Calculated properties

bond scission in CH<sub>3</sub>OH* to give CH<sub>3</sub>* and OH* on Mo(110) with a pre-existing CH<sub>2</sub>CHCHCH<sub>2</sub> adlayer of density 1.8 nm⁻², 1.12 nm² cell
functional: harmonic transition-state theory on optB88-vdW//rev-vdW-DF2
remark: the same calculation in rev-vdW-DF2 missed its lab check on clean surfaces' barriers; the layer has a lower arrangement that the search missed; any barrier to entering the layer is left out
log10 of the reactive sticking probability at 300 °C, assuming no blocking by the layer: -3.5

N<sub>2</sub>H<sub>4</sub>* → NH<sub>2</sub>NH* + H* step on the (10-15) facet of Ru precovered with 0.6 p-cymene per nm², 1.69 nm² cell, cymene: p-cymene
functional: harmonic transition-state theory on r2SCAN+rVV10//rev-vdW-DF2
remark: the same calculation in rev-vdW-DF2 missed its lab check on clean surfaces' barriers; the search may have missed a lower arrangement of the layer; any barrier to entering the layer is left out
log10 of the reactive sticking probability at 300 °C, assuming no blocking by the layer: 0.0

the reaction RhCl(CO)2* → Rh(CO)2* + Cl* on Rh(111) precovered with 11.9 Al per nm², 1.01 nm² cell
functional: harmonic transition-state theory on RPBE//rev-vdW-DF2
remark: the search may have missed a lower arrangement of the layer; may be too fast, as any rise to the separated fragments isn't counted
log10 of the probability of reaction per surface impingement from the gas at 300 °C: 0.0

reaction Ir(C2H4)2(acac)* → Ir(CH3C(O)CC(CH3)O)(C2H4)2* + H* on Ir(111) precovered with 11.2 Al per nm², 1.61 nm² cell, acac: acetylacetonate
functional: harmonic transition-state theory on rev-vdW-DF2
remark: this method missed its lab check on clean surfaces' barriers; the barrier may be too high, as the path starts above the reactants' lowest state; the surface itself rearranges; the search may have missed a lower arrangement of the layer; may be too fast, as any rise to the separated fragments isn't counted
log10 of the probability of reaction per surface impingement from the gas at 300 °C: 0.0

reaction Cu(hfac)(cod)* → Cu(cyclo[CH2CH2CHCHCH2CHCHCH])(hfac)* + H* on Al-terminated θ-CuAl2(001) precovered with 1.6 hfac per nm², 1.83 nm² cell, cod: 1,5-cyclooctadiene, hfac: hexafluoroacetylacetonate
functional: harmonic transition-state theory on RPBE//rev-vdW-DF2
remark: the barrier may be far too high, as the path may not begin at the reactant's lowest pose; the surface itself rearranges; the layer rearranges into a higher form than its reference, and a lower one may exist; the barrier may be too low, as DFT didn't follow the whole path; may be too fast, as any rise to the separated fragments isn't counted
log10 of the reactive sticking probability at 300 °C, assuming no blocking by the layer: -23.6

the reaction Co(iPr-amd)2* → Co(iPr-amd)* + iPr-amd* on Si-terminated CoSi2(111) precovered with 4.0 CH3 per nm², 1.49 nm² cell, iPr-amd: N,N'-diisopropylacetamidinate
functional: harmonic transition-state theory on RPBE//rev-vdW-DF2
remark: the surface itself rearranges; the program warned about an electronic state; a lower path may have been missed; DFT didn't follow the whole path; may be too fast, as any rise to the separated fragments isn't counted; may be bound too weakly, as this method favours another spin
log10 of the reactive sticking probability at 300 °C, assuming no blocking by the layer: -54.3